Calculated properties

complexation reaction [Ge(OH)$_4$] + C$_6$H$_5$NO$_2$ → [Ge(C$_6$H$_4$NO$_2$)(OH)$_3$(H$_2$O)] in water, ligand, in any protonation state: picolinate by ωB97M-V/SMD//B3LYP-D4 with 12 explicit outer waters plus a DLPNO-CCSD(T) correction found without them (remark: not checked against measurements, and ωB97M-V/SMD's mean absolute error on binding constants is 2.5 log units) => base-10 logarithm of the equilibrium constant at 25 °C 1.0